Computed values

According to r2SCAN, a N atom occupying an O lattice site (N_O) in corundum (Al2O3) (net spin 0 μB at charge +1 and 1 μB at charge 0) (remark: the spin is unsure) has a configuration coordinate displacement ΔQ for the +1/0 transition of 3.68 amu^½ Å and a largest single-atom relaxation between charge states +1 and 0 of 0.69 Å.

According to HSE06, a Sr atom occupying a Zr lattice site (Sr_Zr) in monoclinic ZrO2 (net spin 0 μB at charge 0 and 1 μB at charge -1, in a metastable form at charge 0) (remark: one charge is never the lowest (negative U)) has a configuration coordinate displacement ΔQ for the 0/-1 transition of 4.01 amu^½ Å and a largest single-atom relaxation between charge states 0 and -1 of 0.52 Å.

According to HSE06, the In-N pair (In_Ga–N_i) in wurtzite GaN (space group P63mc) (net spin 1 μB at charge 0 and 0 μB at charge -1) (remark: the pair isn't bound at some charges) has a configuration coordinate displacement ΔQ for the 0/-1 transition of 2.51 amu^½ Å and a largest single-atom relaxation between charge states 0 and -1 of 0.23 Å.

At the DD-r2SCAN level, the Ge-vacancy pair (Ge_Si–V_C) in 4H-SiC (space group P63mc) (on the hexagonal site of Si and the quasi-cubic site of C, net spin 0 μB at charge 0 and 1 μB at charge -1, in a metastable form at charge -1) shows a configuration coordinate displacement ΔQ for the 0/-1 transition of 1.93 amu^½ Å and a largest single-atom relaxation between charge states 0 and -1 of 0.14 Å.